| Compound | Case | Theory | Remark | Result |
|---|---|---|---|---|
| α-cristobalite SiO<sub>2</sub>(101) surface with 4.9 single silanol groups per nm² | Cl atom (in CH3AlClO3; bonded to Al; accepting an H bond from O) of the adsorbed product of the step O-AlMeCl* + O3 → O-AlCl(CH2-OOOH)* (earlier: AlMe2Cl monomer binds at O-H and loses Me as CH4), adsorbed at an areal density of 0.61/nm² | HSE06 ΔSCF on r²SCAN+rVV10 geometries | its lab check passed, but had no case like this; the product may have lower forms | Cl 2p3/2 core ionization energy (relative to the vacuum level of the surface with no adsorbate, calibrated using one experimental peak) 204.91 eV |
| (110) surface of tungsten with a 2×1 superstructure of oxygen in threefold hollows at half-monolayer coverage | Cl atom (bonded to 3 W of the surface) of reacted SiMe3Cl (split into C3H9Si (on O) and Cl (on W)), adsorbed at an areal density of 0.88/nm² | RPBE ΔSCF on r²SCAN+rVV10 geometries | its lab check passed, but had no case like this; other products may be lower | binding energy of the Cl 2p3/2 photoemission line (zero at the Fermi level, calibrated using one measured line) 199.26 eV |
| pristine β-Ga<sub>2</sub>O<sub>3</sub>(010) | Cl atom (bonded to 2 Ga of the surface) of reacted SiH2Cl2 (split into SiH2 (on O) and 2 × Cl (on Ga)), adsorbed at an areal density of 0.73/nm² | HSE06 ΔSCF on r²SCAN+rVV10 geometries | its lab check passed, but had no case like this; the surface is metastable, as it has a lower form; other products may be lower | Cl 2p3/2 core ionization energy (relative to the vacuum level of the surface with no adsorbate, calibrated using one experimental peak) 205.57 eV |
| hydroxylated bixbyite In2O3(111), with 3.4 bridging OH per nm² | Cl atom (in Cl3Hf; bonded to Hf, and to In of the surface) of reacted HfCl4 (split into Cl3Hf (on In and O) and Cl (on In)), coverage 0.56 per nm² | HSE06 ΔSCF on r²SCAN+rVV10 geometries | its lab check passed, but had no case like this; other products may be lower | Cl 2p3/2 core ionization energy (relative to the vacuum level of the surface with no adsorbate, calibrated using one experimental peak) 202.69 eV |
| clean silicon (111) surface with its 2×2 adatom–rest-atom reconstruction | Cl atom (in ClMoO2; bonded to Mo) of reacted MoO2Cl2 (split into ClMoO2 (on Si) and Cl (on Si)), adsorbed at an areal density of 0.65/nm² | r²SCAN ΔSCF on r²SCAN+rVV10 geometries | its lab check passed, but had no case like this; the real surface's full reconstruction is left out; other products may be lower | Cl 2p3/2 core ionization energy (relative to the vacuum level of the surface with no adsorbate, calibrated using one experimental peak) 203.46 eV |
| zinc-blende ZnS(110), with one H2S for each top Zn, a third of them split into SH and H | Cl atom (in Cl4Hf; bonded to Hf; Cl-Hf 2.37 Å) of reacted HfCl4 (turned into Cl4H2HfS (with H2S from the slab, on S and Zn)), coverage 0.82 per nm² | HSE06 ΔSCF on r²SCAN+rVV10 geometries | its lab check passed, but had no case like this; the surface is metastable, as it has a lower form; other products may be lower | Cl 2p3/2 core ionization energy (relative to the vacuum level of the surface with no adsorbate, calibrated using one experimental peak) 203.87 eV |
| AlN(10-10), with one NH2 on each top Al and one H on each top N | Cl atom (in Cl3Ti; bonded to Ti; accepting 2 H bonds from N; one of 2 alike) of the adsorbed product of the step N-H* + TiCl4 → N-TiCl3* + HCl, coverage 1.08 per nm² | r²SCAN ΔSCF on r²SCAN+rVV10 geometries | its lab check passed, but had no case like this; the product may have lower forms | Cl 2p3/2 core ionization energy (relative to the vacuum level of the surface with no adsorbate, calibrated using one experimental peak) 202.09 eV |
| bare monoclinic HfO2(001) | Cl atom (bonded to Si, and to 2 Hf of the surface; one of 2 alike) of intact adsorbed SiCl4, coverage 0.95 per nm² | PBEsol ΔSCF on r²SCAN+rVV10 geometries | its lab check passed, but had no case like this; the surface is metastable, as it has a lower form; at best metastable, as a reacted form is lower | Cl 2p3/2 core ionization energy (relative to the vacuum level of the surface with no adsorbate, calibrated using one experimental peak) 204.68 eV |
| bare Ta(110) | Cl atom (bonded to 4 Ta of the surface; one of 2 alike) of the adsorbed product of the step TiCl3* → TiCl2* + Cl* (earlier: TiCl4 dissociates at its bond to Cl), coverage 0.81 per nm² | r²SCAN ΔSCF on r²SCAN+rVV10 geometries | its lab check passed, but had no case like this; may be in another magnetic state; the product may have lower forms | binding energy of the Cl 2p3/2 photoemission line (zero at the Fermi level, calibrated using one measured line) 199.90 eV |
| hydroxylated wurtzite ZnO(10-10) (OH_t 3.0 nm⁻², OH_br 3.0 nm⁻², H<sub>2</sub>O 3.0 nm⁻²) | Cl atom (in Cl3Ti; bonded to Ti; one of 3 alike) of the adsorbed product of the step O-H* + TiCl4 → O-TiCl3* + HCl, adsorbed at an areal density of 0.75/nm² | HSE06 ΔSCF on r²SCAN+rVV10 geometries | its lab check passed, but had no case like this; the product may have lower forms | Cl 2p3/2 core ionization energy (relative to the vacuum level of the surface with no adsorbate, calibrated using one experimental peak) 202.60 eV |
| bare amorphous Al2O3 | Cl atom (in Cl3Zr; bonded to Zr; one of 2 alike) of reacted ZrCl4 (split into Cl3Zr (on Al and O) and Cl (on Al)), coverage 0.90 per nm² | PBEsol ΔSCF on r²SCAN+rVV10 geometries | its lab check passed, but had no case like this; one small patch, and a learned potential made the glass; other products may be lower | Cl 2p3/2 core ionization energy (relative to the vacuum level of the surface with no adsorbate, calibrated using one experimental peak) 204.91 eV |
| bare Cu(100) | Cl atom (bonded to Hf, and to Cu of the surface; one of 4 alike) of intact adsorbed HfCl4, coverage 0.99 per nm² | RPBE ΔSCF on r²SCAN+rVV10 geometries | its lab check passed, but had no case like this | binding energy of the Cl 2p3/2 photoemission line (zero at the Fermi level, calibrated using one measured line) 198.75 eV |